SiH* on Co(0001) by optB88-vdW//rev-vdW-DF2 (remark: the same calculation in rev-vdW-DF2 missed its lab check) → formation energy (against SiH4(g) and H2(g)) -0.88 eV
amorphous mixed oxide of indium, gallium and zinc in the atomic proportions 5:1:6, Ga atom (bonded to 4 O; 3.58 Å from the defect) at interstitial H (charge -1; as H on metal; nearest metals Ga at 1.6 Å, Ga at 2.4 Å, Zn at 2.4 Å, Zn at 2.9 Å and In at 3.2 Å) by r2SCAN meta-GGA (remark: not checked against measurements; a learned potential made the glass; usually not the lowest form at this charge; without the cell's charged background, about 0.2 eV higher per unit of positive charge; with the core hole its sign may differ) → initial-state Ga 1s binding-energy shift (relative to its element's mean in the defect-free film) 0.22 eV, initial-state Ga 1s binding-energy shift (relative to the same atom without the defect) -0.10 eV
β-Si3N4(0001) terminated with 6.0 NH2 and 6.0 NH groups per nm², reaction N-AlMe2* + NH3 → N-AlMe(NH2)* + CH4 (co-reactant's ligand exchange; following N-H* + AlMe3 → N-AlMe2* + CH4; the grafted Al is bonded to one N and two NH2 of the surface), 1.50 nm² cell by ωB97M-V//r2SCAN+rVV10 (remark: not checked against measurements) → adsorption energy before reaction (negative if bound) -0.38 eV, reaction energy (from the separated reactants to the separated products) -0.82 eV, reaction energy (from the separated reactants to the separated products, at the best site found) -1.21 eV, reaction energy (from the separated reactants to the adsorbed products, before desorption) -0.97 eV, desorption energy of the gaseous product 0.15 eV
gaseous LaI3, name: lanthanum triiodide by PBE0-D3(BJ)//ωB97X-D3(BJ) (remark: not checked against measurements; probably a little low, as the bonds to iodine come out too short) → vertical electron affinity 1.67 eV, anion vertical detachment energy 1.85 eV
amorphous HfO2 with 6.7 OH per nm², reaction O-H* + Hf(NMe2)4 → O-Hf(NMe2)3* + HNMe2 (Hf(NMe2)4 = tetrakis(dimethylamido)hafnium) at a full inhibitor layer of 1,2,4-triazole (bound by triazole + OH* → C2H2N3* + H2O; 4.2 per nm²), 1.19 nm² cell, gas at 10 Pa by transition-state theory on r2SCAN+rVV10 (remark: not checked against measurements; a surface atom is drawn up, over an unknown barrier; one patch of a glass that a learned potential made; with estimated vibrations) → log10 of the net rate per site in s⁻¹, ignoring competing reactions (150 °C) -6.4, log10 of the net rate per site in s⁻¹, ignoring competing reactions (250 °C) -6.6, log10 of the net rate per site in s⁻¹, ignoring competing reactions (350 °C) -6.7
uncharged aqueous species [Ta(C3H2O4)(C3H3O4)(OH)2(H2O)], octahedral, singlet, ligand bound by 3 carboxyl O, protonated at carboxyl O; ligand, in any protonation state: malonate by B3LYP-D4/C-PCM with 12 explicit outer waters → mean bond length from Ta to the ligand's carboxyl O 2.030 Å, mean bond length from Ta to hydroxide 1.873 Å, mean bond length from Ta to water 2.224 Å, number of hydrogen bonds donated to the outer waters 4, number of hydrogen bonds accepted from the outer waters 7
aqueous species HfF(OH)5²⁻, octahedral, singlet by ωB97M-V/SMD//B3LYP-D4 with no outer waters → Wiberg bond order from Hf to F 0.55, lowest Wiberg bond order from Hf to hydroxide 0.62, highest Wiberg bond order from Hf to hydroxide 0.65
tantalum-doped 2H-WS2 (P63/mmc) at a doping concentration of 2.3×10²¹ cm⁻³ (12.5% of W sites), bulk layered crystal, periodic array of neutral dopants, at the undoped r2SCAN+rVV10 lattice, no spin-orbit coupling by HSE06 on r2SCAN+rVV10 geometries (remark: this method missed its lab check) → theoretical change in the band gap (undoped host with as many holes in jellium) -0.065 eV, optical effective mass (undoped host with as many holes in jellium) 0.759 m_e, unscreened plasma energy (undoped host with as many holes in jellium) 2.04 eV
tetragonal (P42/nmc) Hf0.5Zr0.5O2 with La on 6.25% of the cation sites, Al on 6.25% of the cation sites and compensating vacancies on 3.12% of the O sites, stress-free, one quasi-random Hf14Zr14La2Al2O62 cell by r2SCAN meta-GGA (remark: the same calculation in r2SCAN+rVV10 missed its lab check; the polar phase is strongly distorted; the tetragonal cell is distorted, and is tetragonal only on average) → energy relative to the polar Pca21 phase -33.1 meV per formula unit
gas-phase reaction MoO2Cl2 → MoOCl2 + O by PBE0-D3(BJ) → Mo-O distance to the leaving ligand in the reactant 1.660 Å, total Wiberg-Mayer bond order to the leaving ligand 1.88, relaxed force constant of the bond that breaks 878 N/m, Bader charge on the leaving ligand in the reactant -0.75 e, electronic dissociation energy to unrelaxed fragments 625 kJ/mol
InGaZnO4 in P2/m, W on In's site next to a vacancy of Ga, Ga and Zn ordered in rows, charge +2, spin 1, on the In site with 6 O at a mean 2.19 Å, about C1 symmetry, nucleus: W with 7 O at 1.79 to 2.44 Å, part of the defect, 4.5 Å from the atom with the most spin by r2SCAN on HSE06 geometries (remark: transition-metal guests' couplings missed their lab check; the isotropic part lacks core polarization; in a test radical the isotropic part was over 25% off the all-electron value) → axial ¹⁸³W hyperfine coupling b (A∥ = a + 2b) 0.03 MHz
the aqueous oxidation of the Ge-Si bond of GeH(GeH3)(SiH3)-SiH3 (a cluster model of SiGe) by H2O2, 3 further explicit waters, etchant at 1 mol/L, multistep oxidation by ωB97M-V/SMD//B3LYP-D4 (remark: this method missed its lab check) → electronic energy of the reactant complex relative to the separated reactants -25.3 kJ/mol, electronic energy of the intermediate relative to the separated reactants (with the bond broken and nothing in its place) 42.0 kJ/mol, electronic energy of the second transition state relative to the separated reactants (Ge-O forms and O-O breaks) 87.0 kJ/mol, electronic energy of the product complex relative to the separated reactants -451.2 kJ/mol
THF-loss channel leading to AlH3⁻ in gas-phase DEA to AlH3·THF, thf: tetrahydrofuran by CCSD(T)//ωB97X-D3(BJ) (remark: not checked against measurements) → thermochemical threshold energy at 0 K 0.72 eV
adsorbed Ta(CH3O)(NH3) species on the N-terminated (10-11) facet of ε-phase TaN by RPBE//rev-vdW-DF2 (remark: the same calculation in rev-vdW-DF2 missed its lab check) → formation energy (against Ta(s), CH4(g), H2O(g), NH3(g) and H2(g)) -0.28 eV
one CO molecule on free-standing monolayer h-BN with a four-atom hole (one N and its three neighbours) whose 6 rim atoms are replaced by O, in its physisorption well by r2SCAN+rVV10 → shortest distance from the molecule's O to the sheet's O 3.16 Å, shortest distance from the molecule's O to the sheet's B 3.42 Å, O-C bond length in the molecule 1.135 Å, largest displacement of an atom of the sheet 0.10 Å, net spin moment 0.00 μB
dimerized Si0.5Ge0.5(100)-(2×1) with all dimer atoms singly capped by chlorine, etch step (*Ge)(*Si)(*SiCl)GeCl + HCl(g) → (*Ge)(*SiCl)GeCl2 + *SiH (HCl breaking the Ge-Si back bond), at the Ge that starts bonded to Cl at 2.16, Si at 2.41, Si at 2.47 and Ge at 2.44 Å, whose 2.41 Å bond breaks, 1.22 nm² cell by r2SCAN+rVV10 (remark: one random arrangement of the alloy) → zero-point correction to the adsorption energy before reaction 0.02 eV